DFT results

According to LDA, a freestanding sheet of Sb₂Se₂Te (bilayer, one layer rotated by 180°, Se directly above Se) has a binding energy of the two layers of 0.264 J/m².